Computed values

crystal  symmetry  method  abs(E_c↑ − E_c↓) [eV]  energy separation to the next conduction band at the CBM [eV]  smallest energy separation to the next band among states near the valence band maximum [eV]  hole effective mass in the lightest direction [m0]  splitting between the spin-up and spin-down valence band maxima [eV]  energy separation between the highest and second-highest valence bands at the VBM k-point [eV]
Ta3HgO7F3  Amm2  a calculation of effective masses (r²SCAN on HSE06's structure, without spin-orbit coupling)  0.00  1.71  1.17  1.16  0.00  1.40